First-principles data

Sc$_{2}$O$_{2}$S (scandium oxysulphide) (P-3m1), [0001] axis strained uniaxially by -3% | GW (G₀W₀@PBEsol) | calculated direct band gap: 4.359 eV
Ga$_{2}$Al$_{2}$P$_{3}$Sb (R3m) | RS-DDH | calculated direct band gap: 0.749 eV
HfSn$_{2}$S$_{5}$Se (Cm), [001] axis strained uniaxially by -1.5% | r2SCANh | calculated direct band gap: 1.755 eV
Y$_{4}$S$_{3}$O$_{4}$ (Amm2) | RS-DDH | calculated direct band gap: 3.352 eV
LaLuNb$_{2}$O$_{8}$ (Cm), +2% (001) biaxial strain | HISS | calculated direct band gap: 5.244 eV
cesium magnesium bromide (P6_3/mmc) | B3LYP | calculated direct band gap: 5.610 eV
Li2ZnGeTe4 (I-4) | HISS | calculated direct band gap: 2.473 eV | hole effective mass (harmonic mean over directions): 0.364 m₀
RbNaMgCl$_{4}$ (I4mm) | DFT-HSE06 | calculated direct band gap: 6.108 eV | hole effective mass (harmonic mean over directions): 2.171 m₀